Calculated properties

When Hf3GeN (Cmcm) is calculated with r2SCAN meta-GGA, the electrical resistivity due to phonon scattering at 300 K in the direction of highest conductivity, calculated with r²SCAN is 20.28 μΩ-cm, the resistivity anisotropy ρ_max/ρ_min (r2SCAN) is 3.49, the phonon contribution to the resistivity at 77 K (Ziman formula, r2SCAN meta-GGA) is 5.08 μΩ-cm, the temperature coefficient of resistivity (TCR) due to electron-phonon scattering at 300 K, calculated with r2SCAN is 0.383 % per K, the Drude mean free time of electrons at 300 K from the r2SCAN functional is 11.7 fs and the ħω_p (r²SCAN) is 3.44 eV.
We ran Meep, on r²SCAN on MgMn2O4 (I41/amd) (gap: own, wavelength: 193, period: 100, width: 30, height: 150) and found that its ER of the wire-grid polarizer (WGP) at 193 nm is 30.0 dB and its transmittance of the wire-grid polariser at a wavelength of 193 nm is 30 %.